Simulation summary

## adsorbate-free W(110), surface W atom (bonded to 10 W, and to Cl of the adsorbate; level with the adsorbate-free surface's top heavy atom; one of 7 alike) beside reacted WCl6 (split into Cl4W (on W) and 2 × Cl (on W)), 0.88 nm⁻² coverage
r2SCAN+rVV10 results
remark: other products may be lower
W-W bond length (min): 2.64 Å
longest W-W bond distance: 3.24 Å
substrate–adsorbate bond distance d(W–Cl): 2.49 Å